Calculated properties

LAK run on Ge3Sn (P-4m2), Al substituting for Ge (next to 4 Ge), 8.33% Al finished: electronic DOS in a window of about ±0.4 eV centered on the Fermi energy = 0.198 states/eV per atom
DFT-PBEsol run on Al1 Ga1 P1 Sb1 (R3m), (11-20)-oriented surface, 8.3 Å thin film finished: ionisation energy = 5.06 eV
PET-OMAD-S (machine-learned potential) run on zinc-blende GaP (F-43m), (110) surface, 17.3 Å film finished: surface energy per unit area = 0.88 J m⁻² [measured: surface energy 1.9 J/m² (zinc-blende, (110) face)]
DFT-PBEsol run on Co1 Fe2 Ni2 Pt3 (Fmm2) finished: magnetization M = 1.19 Bohr magnetons per atom
WC run on C1 Ta1 W1 (P3m1), neutral Ta antisite on the W site (Ta_W), 27-atom simulation cell finished: electronic DOS in a window of about ±0.4 eV centered on the Fermi energy = 0.342 states/eV per atom
PET-OMat-S (machine-learned potential) run on rock-salt AgBr (Fm-3m), Ag-site Hg (Hg_Ag), 1 in every 16 substituted finished: substitutional energy = 0.47 eV
WC run on zinc-blende AlAs (F-43m), (110)-oriented surface, 12.0 Å thin film finished: ionisation energy = 5.32 eV [measured: AlAs (F-43m): ionisation energy 6 eV]
PET-OMat-S (machine-learned potential) run on Ru2 Sc1 Si2 Ta1 (Pmn21) finished: volume per atom = 15.4 Å³ per atom
DFT-PBEsol run on B2 V3 (P4/mbm), vanadium-site Ta (Ta_V) (6-fold site), 1 in every 18 substituted finished: substitutional energy = 0.36 eV
HSE06@PBE run on Ge1 Mg1 N2 (P3m1), (11-20)-oriented surface, 4.9 Å thin film finished: conduction band minimum below the vacuum level = 4.23 eV
HSE06@PBE run on HfO2, (101) film, about 9 Å thick, with S for the outermost O finished: ionisation energy = 7.72 eV
DFT-r2SCAN run on Al1 As1 In2 Sb2 (Imm2), (010)-oriented surface, 6.6 Å thin film finished: ionisation energy = 4.95 eV
DFT-PBEsol run on cubic perovskite ScRh3B, Sc-site Ti (Ti_Sc), with 25% titanium finished: electronic DOS in a window of about ±0.4 eV centered on the Fermi energy = 0.456 states/eV per atom
DFT-r2SCAN run on O6 Re1 W1 (Cmmm) finished: electronic DOS in a window of about ±0.4 eV centered on the Fermi energy = 0.210 states/eV per atom
MACE-MPA-0 (machine-learned potential) run on Nb1 O4 Y1 (P2/c) finished: Debye characteristic temperature from elastic data = 476.7 K
HSE06@PBE run on baddeleyite (ZrO2), (010)-oriented surface, 5.2 Å thin film finished: ionisation energy = 5.07 eV